amorphous HfO2 with 6.7 OH per nm², reaction acetone → C3H5O* + H* (as an enolate), 1.19 nm² cell, gas at 10 Pa / transition-state theory on r2SCAN+rVV10 (remark: this method missed its lab check on sticking probabilities; one patch of a glass that a learned potential made; with estimated vibrations) / log10 of the prefactor of the reaction from the adsorbed state in s⁻¹ (250 °C): 11.2 / log10 of the rate constant of the reaction from the adsorbed state in s⁻¹ (250 °C): 4.7